We ran HSE06 on r2SCAN geometries on an O atom (bonded to 1 In, 1 Ga and 1 Zn; 2.29 Å from the defect) at interstitial H (charge -1; as a hydroxyl; nearest metals Ga at 2.5 Å, Ga at 2.7 Å, In at 2.7 Å, Zn at 2.7 Å and Ga at 2.8 Å) in InGaZnO<sub>4</sub> with an amorphous structure (remark: such values missed their lab check; a learned potential made the glass; it may ionize in a larger cell; metals trap two of the electrons, and in HSE06 such forms are almost never as stable as charge +1; includes a lasting rearrangement of the glass) and found that its electric quadrupole coupling constant C_Q of the O-17 nucleus is 5.09 MHz.